DFT results

HSE06 gives a Ga vacancy with added 3 H near the interface of Al2O3 on As-terminated In0.5Ga0.5As(001) (5.4 Å into the In0.5Ga0.5As from interface 1, the upper As-terminated (001) face of In0.5Ga0.5As against Al2O3) (remark: one site in one model; a metastable level; this method missed its lab check) a Fermi level position above the In0.5Ga0.5As VBM where the stable charge state changes between +2 and +1 of 0.11 eV. HISS gives an In vacancy near the interface of pseudomorphic In0.5Ga0.5As on InP(001) (6.7 Å into the InP from interface 1, at a site bonded to 4 P) (remark: one site in one model; a metastable level in HSE06; the defect moves or rebonds away from this site; not converged with the cell's size; the same calculation in HSE06 missed its lab check) a Fermi level position above the In0.5Ga0.5As VBM where the stable charge state changes between -1 and -2 of 0.19 eV.